Calculated properties

Within SevenNet-0 (machine-learned potential), Pd₂Si (P6₃/mmc, No. 194) is found to have a lowest optical phonon frequency at Γ (imaginary shown as negative) of -86.24 cm^-1.
Within GFN1-xTB (tight binding), SiGe (R-3m) (+2% uniaxial strain along [11-20]) is found to have a lowest optical phonon frequency at Γ (imaginary shown as negative) of 64.48 cm^-1.
CuMn₂AsSe₄ (Cm, No. 8) was studied in MACE-MPA-0+D3(BJ) (machine-learned potential), where its lowest optical phonon frequency at Γ (imaginary shown as negative) equals 18.81 cm^-1.
Within GFN1-xTB (tight binding), Ga₂AlAs₃ (Imm2, No. 44) is found to have a lowest optical phonon frequency at Γ (imaginary shown as negative) of 60.41 cm^-1.
Within rev-vdW-DF2, In₂TeSe (P3m1, No. 156) is found to have a lowest optical phonon frequency at Γ (imaginary shown as negative) of 20.04 cm^-1.
MgZnO₂ (P4̄m2, No. 115) (+3.6% shear strain between [100] and [001]) was studied in DFT (LDA), where its lowest optical phonon frequency at Γ (imaginary shown as negative) equals 185.4 cm^-1, its ⟨ε∞⟩ equals 3.715 and its long-wavelength index of refraction (isotropic average) equals 1.927.
Within PET-OMat-S (machine-learned potential), HfNb4C2N3 (R3m) is found to have a lowest optical phonon frequency at Γ (imaginary shown as negative) of 81.80 cm^-1.
Zn₇SnS₄Se₄ (Cmmm, No. 65) was studied in MACE-MPA-0 (machine-learned potential), where its lowest optical phonon frequency at Γ (imaginary shown as negative) equals -111.1 cm^-1.
Within GFN1-xTB (tight binding), PbSi3Ge4 (P-4m2) is found to have a lowest optical phonon frequency at Γ (imaginary shown as negative) of 37.19 cm^-1.
Within PET-OMAD-S (machine-learned potential), Ge₇C (Pmn2₁, No. 31) is found to have a lowest optical phonon frequency at Γ (imaginary shown as negative) of 41.74 cm^-1.
Y₂ScAlO₆ (P6̄m2, No. 187) (+0.5% biaxial strain in the (0001) plane) was studied in MACE-MPA-0 (machine-learned potential), where its lowest optical phonon frequency at Γ (imaginary shown as negative) equals 101.0 cm^-1.
A 2D form of ZrSSe (+2% biaxial strain in its plane) was studied in DFT (PBEsol), where its lowest optical phonon frequency at Γ (imaginary shown as negative) equals 114.3 cm^-1.